DFT results

We ran PBEsol+DMFT on Hf3NbO8 [Cmmm] (-2% strain applied along the [001] axis) and found that its largest lasting moment of a d shell in the paramagnet is 0.935 μB and its largest instantaneous moment of a d shell is 1.482 μB.
We ran GGA-PBEsol on Cu10Au2In3Bi [Pmmm] and found that its density of states within about 0.4 eV of the Fermi level is 0.298 states/eV per atom.
When Hf5Sb4 [I4/m] (cell parameters taken from Hf5Bi4) is calculated with GGA-PBEsol, the density of states within about 0.2 eV of the Fermi level is 0.936 states/eV per atom.
We ran optB86b-vdW on MgPt5P [P4/mmm] and found that its density of states within about 0.2 eV of the Fermi level is 0.433 states/eV per atom.
We ran MS-PBEl on Rh2Cu4Al9 [P-3m1] and found that its calculated band gap is 0.0 eV.
We ran r2SCAN meta-GGA on BaCa5O6 [C2/m] (cell parameters taken from BaSr5O6) (remark: doubtful) and found that its electron effective mass is 0.62 electron masses.
We ran r2SCAN meta-GGA on Hf6PdSn [P3] and found that its density of states within about 0.4 eV of the Fermi level is 0.838 states/eV per atom.
When Cu2SO3 [P2_1/c] (biaxially strained by +0.8% in the (010) plane) is calculated with r2SCAN meta-GGA, the volume is 12 Å³ per atom.